GdGaO3 (space group R-3c) by SevenNet-0 (machine-learned potential) → lowest optical phonon at the zone centre (negative if imaginary) -94.09 cm⁻¹
MgSi2 (space group P-3m1) by WC → lowest optical phonon at the zone centre (negative if imaginary) 137.7 cm⁻¹
CeOS (space group F-43m, #216) by CHGNet 0.3.0 (machine-learned potential) → lowest optical phonon at the zone centre (negative if imaginary) 75.69 cm⁻¹
orthorhombic CaCl2 (space group Pnnm, #58), -2.4% biaxial strain in the (010) plane by PBE → lowest optical phonon at the zone centre (negative if imaginary) 41.68 cm⁻¹, mean electronic relative permittivity 2.777, long-wavelength refractive index (mean over directions) 1.667 [observed: unstrained CaCl2 (Pnnm): refractive index 1.52 (at 589 nm, 298 K)]
chalcopyrite ZnSnAs2, at 6 GPa by PET-OMat-S (machine-learned potential) → lowest optical phonon at the zone centre (negative if imaginary) 42.57 cm⁻¹
ordered Sn0.2Ge0.8Se (space group I4/mmm, #139) by MACE-MPA-0 (machine-learned potential) → lowest optical phonon at the zone centre (negative if imaginary) -60.58 cm⁻¹
ordered Sn0.25Si0.75 (space group R3m, #160) by PET-OMAD-S (machine-learned potential) → lowest optical phonon at the zone centre (negative if imaginary) 62.88 cm⁻¹
H2CdO2 (space group P-3m1), -1.5% uniaxial strain along [0001] by MACE-MPA-0+D3(BJ) (machine-learned potential) → lowest optical phonon at the zone centre (negative if imaginary) 230.3 cm⁻¹
cubic Li3Bi (space group Fm-3m), -2.25% uniaxial strain along [111] by PBE+D3(BJ) → lowest optical phonon at the zone centre (negative if imaginary) 209.5 cm⁻¹
Ta2NbCo9 (space group R3m, #160) by MACE-MPA-0 (machine-learned potential) → lowest optical phonon at the zone centre (negative if imaginary) 78.50 cm⁻¹
ordered Ta0.25Nb0.75Se2 (space group P2/m, #10) by SevenNet-l3i5 (machine-learned potential) → lowest optical phonon at the zone centre (negative if imaginary) 50.44 cm⁻¹
SiBr3 (space group C2/m, #12), +3.38% shear strain between [100] and [010] by r2SCAN+D3(BJ) → lowest optical phonon at the zone centre (negative if imaginary) 21.24 cm⁻¹